{"formula": "vacancy of S beside a vacancy of S across the layer in free-standing monolayer GeS (puckered)", "xc": "HSE06", "remark": "such sites, shapes and spins missed their lab check", "total magnetic moment (spin only) in charge state +2 [μB]": 0.0, "total magnetic moment (spin only) in charge state +1 [μB]": 1, "total magnetic moment (spin only) in charge state 0 [μB]": 0.0, "total magnetic moment (spin only) in charge state -1 [μB]": 1, "total magnetic moment (spin only) in charge state -2 [μB]": 0.0}
{"formula": "O on Te's site beside a vacancy of Te across the layer in free-standing monolayer 2H-MoTe2", "xc": "HSE06", "remark": "such sites, shapes and spins missed their lab check", "total magnetic moment (spin only) in charge state 0 [μB]": 0.0, "d_NN(O–Mo), q = 0 [Å]": 2.02, "Bader charge of O for the defect in charge state 0 [e]": -1.11, "d_NN(O–Mo), q = -1 [Å]": 2.02, "Bader charge of O for the defect in charge state -1 [e]": -1.14}
{"formula": "Mo interstitial within a freestanding 2H-MoSe₂ monolayer", "xc": "HSE06", "remark": "the same atoms are lower as another defect; may be a broken-symmetry spin state; such sites, shapes and spins missed their lab check", "total magnetic moment (spin only) in charge state -1 [μB]": 1, "total magnetic moment (spin only) in charge state -2 [μB]": 0.0}
{"formula": "O vacancy with added H near the interface of orthorhombic Hf0.5Zr0.5O2(100) on amorphous SiO2", "case": "0.7 Å from interface 1, on the orthorhombic Hf₀.₅Zr₀.₅O₂ side", "xc": "HSE06", "remark": "one site in one model", "total spin magnetisation in charge state -1 [μB]": 0.00, "shortest interatomic distance from the H atom to a bonded neighbour, Zr, charge state -1 [Å]": 1.955, "IAO charge on the hydrogen atom (q = -1) [e]": -0.27}
{"formula": "O vacancy in the near-interface region of crystalline monoclinic HfO₂(001) on amorphous SiO₂", "case": "site 2.6 Å inside monoclinic HfO₂, counted from interface 2, coordinated to 4 Hf", "xc": "HSE06", "remark": "one site in one model", "total spin magnetisation in charge state 0 [μB]": 0.00, "closest Hf–Hf distance across the vacancy at charge 0 [Å]": 3.32}
{"formula": "near-interface oxygen vacancy in a-HfO₂/a-InGaZn₄O₇", "case": "interface 2, depth 2.9 Å into a-InGaZn₄O₇, CN(Ga) = 1, CN(Zn) = 3", "xc": "HSE06", "remark": "one site in one model", "total spin magnetisation in charge state 0 [μB]": 0.00, "closest Zn–Zn distance across the vacancy at charge 0 [Å]": 2.49}
{"formula": "oxygen-vacancy–nitrogen complex near the interface of an amorphous Al₂O₃ film on amorphous SiO₂", "case": "0.6 Å into the a-Al₂O₃ from interface 1", "xc": "HSE06", "remark": "one site in one model", "total spin magnetisation in charge state +3 [μB]": 0.00, "shortest interatomic distance from the N atom to a bonded neighbour, O, charge state +3 [Å]": 1.201, "IAO charge on the nitrogen atom (q = +3) [e]": -0.10}
{"formula": "pristine freestanding hexagonal SiO₂ bilayer with one NO molecule on it", "case": "in its physisorption well on the way in", "xc": "RPBE-D3(0) on r2SCAN+rVV10 geometries", "total magnetization [μB]": 1}
{"formula": "Ga dangling bond (backed by three N) with added Cl near the interface of SiO2 on the polar faces of GaN", "case": "distance from interface 1 0.7 Å, within GaN, (0001) Ga-face in contact with SiO₂", "xc": "HSE06", "remark": "one site in one model; the passivant doesn't stay bonded at the defect; the defect moves or rebonds away from this site", "total spin magnetisation in charge state +2 [μB]": 0.00, "shortest interatomic distance from the Cl atom to a bonded neighbour, O, charge state +2 [Å]": 1.734, "IAO charge on the chlorine atom (q = +2) [e]": 0.47}
{"formula": "CH-for-S substitution in a suspended 2H-MoS₂ monolayer", "xc": "HSE06", "remark": "the spin is unsure; such sites, shapes and spins missed their lab check", "total magnetic moment (spin only) in charge state +1 [μB]": 0.0}
{"formula": "Si vacancy with added 2 H near the interface of SiO2 on Si(001) (model 3)", "case": "3.4 Å deep in Si, measured from interface 1", "xc": "HSE06", "remark": "one site in one model", "total spin magnetisation in charge state 0 [μB]": 0.00}
{"formula": "H-decorated O vacancy near the interface of amorphous SiO₂ on amorphous InGaZnO₄ (interface model 2)", "case": "6.4 Å into the a-InGaZnO₄ from interface 2", "xc": "HSE06", "remark": "one site in one model", "total spin magnetisation in charge state +1 [μB]": 0.00, "shortest interatomic distance from the H atom to a bonded neighbour, Zn, charge state +1 [Å]": 1.807, "IAO charge on the hydrogen atom (q = +1) [e]": -0.33}
{"formula": "Ge vacancy near the interface of pseudomorphic Si₀.₇₅Ge₀.₂₅ on Si(001)", "case": "interface 1, 0.7 Å into Si₀.₇₅Ge₀.₂₅, 4×Si coordination", "xc": "HSE06", "remark": "one site in one model; the defect moves or rebonds away from this site", "total spin magnetisation in charge state -1 [μB]": 1, "closest Si–Si distance across the vacancy at charge -1 [Å]": 2.37, "highest Hirshfeld atomic spin density, on Si, q = -1 [μB]": 0.29}
{"formula": "near-interface oxygen vacancy in a-Al₂O₃/a-InGaZnO₄", "case": "interface 1, depth 5.1 Å into a-InGaZnO₄, CN(Ga) = 2, CN(Zn) = 2", "xc": "HSE06", "remark": "one site in one model", "total spin magnetisation in charge state +1 [μB]": 1, "shortest distance between neighboring atoms across the vacancy, Ga-Zn, charge state +1 [Å]": 2.63, "highest Hirshfeld atomic spin density, on Ga, q = +1 [μB]": 0.24}
{"formula": "interstitial H near SiO₂ on the (0001) and (000-1) faces of 4H-SiC", "case": "1.5 Å into the amorphous SiO2 from interface 2, the C face, (000-1), of 4H-SiC against SiO2, bonded to 2 O at charge +1, bonded to 1 O at charge -1", "xc": "HSE06", "remark": "one site in one model; the H stays a proton, with its electrons on the stack's own atoms; its depth differs with its charge", "total spin magnetisation in charge state -1 [μB]": 0.00, "shortest interatomic distance from the H atom to a bonded neighbour, O, charge state -1 [Å]": 0.956, "IAO charge on the hydrogen atom (q = -1) [e]": 0.39}
{"formula": "an O vacancy with added H near the interface of amorphous Al2O3 on amorphous InGa3Zn2O8", "case": "0.3 Å into the amorphous InGa3Zn2O8 from interface 1", "xc": "HSE06", "remark": "one site in one model", "total spin magnetisation in charge state +1 [μB]": 0.00, "shortest interatomic distance from the H atom to a bonded neighbour, Ga, charge state +1 [Å]": 1.622, "IAO charge on the hydrogen atom (q = +1) [e]": -0.30}
{"formula": "free-standing Janus WSSe ML (2H) containing S at one W site", "xc": "HSE06", "remark": "such sites, shapes and spins missed their lab check", "total magnetic moment (spin only) in charge state +1 [μB]": 1, "total magnetic moment (spin only) in charge state 0 [μB]": 0.0, "total magnetic moment (spin only) in charge state -1 [μB]": 1, "total magnetic moment (spin only) in charge state -2 [μB]": 0.0}
{"formula": "interstitial Si near the interface of SiO2 on Si3N4", "case": "6.6 Å into the amorphous Si3N4 from interface 2, bonded to 4 N at charge +4, bonded to 1 H + 2 N + 1 Si at charge -2", "xc": "HSE06", "remark": "one site in one model; the defect moves or rebonds away from this site", "total spin magnetisation in charge state 0 [μB]": 0.00, "shortest interatomic distance from the Si atom to a bonded neighbour, N, charge state 0 [Å]": 1.764, "IAO charge on the silicon atom (q = 0) [e]": 1.00}
{"formula": "an O vacancy near the interface of amorphous HfO2 on amorphous Al2O3", "case": "1.0 Å into the amorphous Al2O3 from interface 2, at a site bonded to 2 Al + 1 Hf", "xc": "HSE06", "remark": "one site in one model", "total spin magnetisation in charge state +1 [μB]": 1, "closest Al–Al distance across the vacancy at charge +1 [Å]": 3.17, "highest Hirshfeld atomic spin density, on Hf, q = +1 [μB]": 0.32}
{"formula": "Cl_int inside the layer in free-standing BiOCl monolayer", "xc": "HSE06", "remark": "the same atoms are lower as another defect; such sites, shapes and spins missed their lab check", "total magnetic moment (spin only) in charge state +2 [μB]": 1, "total magnetic moment (spin only) in charge state +1 [μB]": 0.0, "total magnetic moment (spin only) in charge state 0 [μB]": 1, "total magnetic moment (spin only) in charge state -1 [μB]": 0.0}
{"formula": "regular Si-Si bond near the SiO₂/Si₀.₅Ge₀.₅(001) interface with Si₀.₅Ge₀.₅ strained to Si", "case": "1.4 Å into the Si0.5Ge0.5 from interface 1, at a site bonded to 1 Ge + 1 O + 2 Si", "xc": "HSE06", "remark": "one site in one model", "total spin magnetisation in charge state +2 [μB]": 0.00, "closest Si–Si distance across the vacancy at charge +2 [Å]": 3.06}
{"formula": "an O vacancy near the interface of GeO2 on Ge(001)", "case": "2.5 Å into the amorphous GeO2 from interface 2, at a site bonded to 2 Ge", "xc": "HSE06", "remark": "one site in one model", "total spin magnetisation in charge state +1 [μB]": 1, "closest Ge–Ge distance across the vacancy at charge +1 [Å]": 4.61, "highest Hirshfeld atomic spin density, on Ge, q = +1 [μB]": 0.55}
{"formula": "an extra Au atom in hydrogenated amorphous silicon, with 10% H", "case": "charge 0, mean over cells", "xc": "r2SCAN", "remark": "a learned potential made the glass; charge or spin leaves the guest in some cells", "total spin moment at the initial state (IS) of the hop [μB]": 1, "d_min(Au–X), X = any atom, migration initial state [Å]": 2.28, "network deformation energy of the glass in the initial configuration of the diffusion hop [eV]": 0.81}
{"formula": "free-standing ML h-BN containing the Sn_B–H adatom complex", "xc": "HSE06", "remark": "such sites, shapes and spins missed their lab check", "total magnetic moment (spin only) in charge state +1 [μB]": 1, "d_NN(Sn–N), q = +1 [Å]": 2.09, "Bader charge of Sn for the defect in charge state +1 [e]": 1.28, "d_NN(H–N), q = +1 [Å]": 1.01, "Bader charge of H for the defect in charge state +1 [e]": 0.43, "total magnetic moment (spin only) in charge state 0 [μB]": 0.0}